With an independent-particle absorption spectrum (r²SCAN, shifted to G0W0's gap), we obtain for Ba2YGaTe5 [Cmc21] (gap: G0W0, wavelength: 589, thickness: 500) a computed height of the onset of absorption above the band gap of 0.10 eV, a refractive index at 589 nm of 2.86 and a birefringence at 589 nm of 0.233. With DFT (r2SCAN), we obtain for Y3Cu5 [#63] a volume of 18.8 Å³ per atom.